DFT results

compound	space group	case	method	result
(103) Li₅NiCu₂Sn₃ surface	I4̄m2	-	RPBE	adsorption energy of intact H₂ (RPBE) -0.21 eV
delafossite AgRhO₂	-	-	DFT-HSE06	volume per atom 12.7 A^3/atom
TlRh₂O₄	Pnma	-	DFT-r2SCAN	volume per atom 11.8 A^3/atom
Li₂Ga₂W₃TeO₁₆	P2	neutral oxygen vacancy, O-rich regime	DFT-r2SCAN	energy of formation 1.99 eV